First-principles data

Calculations on BiGaBr4 in C2/m with r2SCAN+D4 yield a formation energy of -0.76 eV/atom.